According to AMSET without the carriers' screening of phonons (r2SCAN's bands fitted to HSE06's, with spin-orbit coupling), Na<sub>2</sub>CuAs (sodium copper arsenide) (Cmcm, orthorhombic) has a share of polar phonons in the pure crystal's scattering of electrons at 600 K of 96 %, a ratio of the best axis's peak power factor with electrons at 600 K by AMSET to the worst axis's at that doping of 3.6, a peak power factor with electrons at 600 K by AMSET along the best axis of 33.7 μW/(cm K²), a conductivity with 10¹⁹ electrons per cm³ at 600 K by AMSET of 59 S/cm and a mobility with 10¹⁹ electrons per cm³ at 600 K by AMSET of 37 cm²/(V s).
According to r2SCANh, Tl2CeCu2S4 (C2/m) has a calculated least direct gap of 1.31 eV, a density of 6.48 g/cm³ and an energy above competing phases of -7 meV/atom.
At the DFT-r2SCAN level, TbFe2Al10 (Cmcm) shows a volume of 15 Å³ per atom.
According to DFT-r2SCAN, B<sub>2</sub>CPt<sub>2</sub>Y (I4/mmm, tetragonal) has a calculated band gap of 0.0 eV. Measurements on it find a band gap of 0 eV (LuNi2B2C type, a metal, no gap).
At the DFT-r2SCAN level, CdCu<sub>2</sub>Se<sub>3</sub>SiTe (Cm, monoclinic) shows a density of 5.53 g/cm³, an energy above competing phases of 21 meV/atom and a cohesive energy of 3.32 eV/atom.
At the DD-RSH-CAM with spin-orbit coupling level, rock-salt LiBr (Fm-3m) shows a calculated band gap of 7.7 eV. In experiments on it, the band gap is 7.9 eV.
According to r2SCAN+D4, ullmannite-type IrSbSe (P2<sub>1</sub>3, cubic) has a net magnetic moment of 0.0 μB per atom.
At the AMSET without the carriers' screening of phonons (r2SCAN's bands fitted to HSE06's, with spin-orbit coupling) level, Ag<sub>2</sub>S<sub>3</sub>Si (P2<sub>1</sub>/c, monoclinic) shows a share of polar phonons in the pure crystal's scattering of electrons at 600 K of 98 %, a ratio of the best axis's peak power factor with electrons at 600 K by AMSET to the worst axis's at that doping of 1.2, a peak power factor with electrons at 600 K by AMSET along the best axis of 3.1 μW/(cm K²), a conductivity with 10¹⁹ electrons per cm³ at 600 K by AMSET of 42 S/cm and a mobility with 10¹⁹ electrons per cm³ at 600 K by AMSET of 26 cm²/(V s).
At the DFT-r2SCAN level, RhCu<sub>8</sub> intermetallic (I4/mmm, tetragonal) shows a formation energy of 0.0 eV per atom.
At the the Bethe-Salpeter equation (on r2SCAN's bands, from HSE06's gap) level, orthorhombic ZnSiN2 (Pna21) (gap: HSE06) shows a photon energy of the first bright exciton (counted from HSE06's gap) of 4.98 eV.
According to r2SCAN, Reuss's bound at 300 K, Sc<sub>2</sub>Al intermetallic (P6<sub>3</sub>/mmc, hexagonal) has a Reuss bulk modulus at 300 K by r2SCAN of 70.7 GPa.
According to DFT-r2SCAN, pyrochlore Lu<sub>2</sub>O<sub>7</sub>Ru<sub>2</sub> (remark: the magnetic order is undecided) has a largest atomic moment of 1.18 μB and a magnetisation of 0.00 T.
At the Eliashberg theory (on r2SCAN's linear response, with PBEsol's spin-orbit correction) level, Sr<sub>7</sub>Au<sub>5</sub> intermetallic (C2/m, monoclinic) shows a Sommerfeld coefficient γ in r2SCAN, with any correction for spin-orbit coupling of 13.25 mJ/(mol K²), a superconducting temperature by anisotropic Eliashberg theory in r2SCAN, with any correction for spin-orbit coupling of 0.0 K, an electron-phonon coupling λ in r2SCAN, with any correction for spin-orbit coupling of 0.19, a superconducting temperature by isotropic Eliashberg theory in r2SCAN, with any correction for spin-orbit coupling of 0.0 K, a product of λ and the phonons' mean square energy of 12.1 meV² and a logarithmic mean energy of the phonons that couple in r2SCAN, with any correction for spin-orbit coupling of 6.0 meV.
According to r2SCANh, Li<sub>2</sub>O (lithium oxide) (Fm-3m, cubic) has a formation energy of -2.0 eV per atom. Experimentally, it has a formation enthalpy of -142.4 kcal/mol, or -2.058 eV/atom (fluorite type, 298 K).
According to DFT-r2SCAN, BaLu<sub>2</sub>O<sub>4</sub> (barium lutetium oxide) (Pnma, orthorhombic) has a static dielectric constant of 18.
At the DFT-r2SCAN level, CaSnO3 (Pnma) shows a lattice thermal conductivity in its best direction at 300 K by the Boltzmann equation in r2SCAN of 7.07 W/(m K).